DFT (r2SCAN) gives tetragonal Zr<sub>2</sub>Al (space group I4/mcm) (+1.5% uniaxial strain along [100]) a volume of 21.1 Å3/atom. DFT-PBEsol gives HfTa2W3C6 (space group P4/mmm) a DOS within ~0.4 eV of E<sub>F</sub> of 0.382 states/eV per atom, an arithmetic mean of the Voigt and Reuss shear moduli of 214.6 GPa, an aggregate Young's modulus Y (VRH) of 534.4 GPa, a single-crystal elastic constant C11 of 610.1 GPa, a single-crystal elastic constant C12 of 315.9 GPa and a single-crystal elastic constant C13 of 124.3 GPa. SCAN predicts that tetragonal Cs<sub>2</sub>NaTaTe<sub>4</sub> (space group I-42m) has a volume of 41.9 Å3/atom. DFT (LDA) predicts that tetragonal ZrPbTe (space group P4/nmm) (on the lattice of ZrGeTe) has a DOS within ~0.2 eV of E<sub>F</sub> of 0.309 states/eV per atom.